First-principles data

According to LAK on r2SCAN geometries, a Ga atom (bonded to 5 O; 2.54 Å from the defect) at interstitial H (charge +1; as a hydroxyl; nearest metals Zn at 2.5 Å, Ga at 2.5 Å, In at 2.6 Å, Zn at 2.6 Å and In at 2.9 Å) in amorphous InGaZnO4 (remark: such values missed their lab check; a learned potential made the glass; includes a lasting rearrangement of the glass) has a ⁷¹Ga quadrupolar coupling constant C_Q of -17.3 MHz.

At the LAK on r2SCAN geometries level, a Ga atom (bonded to 4 O; 2.62 Å from the defect) at interstitial H (charge -1; as a hydroxyl; nearest metals Ga at 2.4 Å, Ga at 2.6 Å, Ga at 2.6 Å, Ga at 2.8 Å and Zn at 2.8 Å) in Ga-Zn-O in the amorphous phase (Ga:Zn at. ratio 5:1) (remark: such values missed their lab check; a learned potential made the glass; it may ionize in a larger cell; metals trap two of the electrons, and in HSE06 such forms are almost never as stable as charge +1; includes a lasting rearrangement of the glass) shows a ⁷¹Ga quadrupolar coupling constant C_Q of 17.4 MHz.

At the HSE06 on r2SCAN geometries level, a Ga atom (bonded to 5 O; 3.34 Å from the defect) at an O vacancy (charge 0; the missing O was bonded to 3 Ga; nearest metals Ga at 1.3 Å, Ga at 1.7 Å, Ga at 2.4 Å, Ga at 3.3 Å and Ga at 3.7 Å) in amorphous Ga2O3 (remark: such values missed their lab check; a learned potential made the glass) shows a ⁷¹Ga quadrupolar coupling constant C_Q of 12.6 MHz.